crystal & system & functional & maximum magnitude of the restoring force acting on the outgoing NH$_2$ [eV/Å] & upward displacement of the NH$_2$ at maximum restoring force [Å] & polar angle of the NH$_2$ flight direction upon escape from the surface [deg] & in-plane COM kinetic energy of the outgoing NH$_2$ as it escapes the surface [eV] & rovibrational kinetic energy of NH$_2$ as it clears the surface [eV] & lattice kinetic energy as the departing NH$_2$ clears the slab [eV] \\
\hline
initially bare TiN(100), then modified (added H: 5.6 per nm²) & recoil ejection of NH2 from the surface, kick along the outward normal to the group NH2 as a whole, which has 2 N-Ti bonds to the surface and whose N lies 0.71 Å below the highest atom, 0.71 nm² cell at 0 K, one trajectory after a recoil of 4.055 eV & r2SCAN molecular dynamics & 2.74 & 0.79 & 20 & 0.04 & 0.02 & 0.30 \\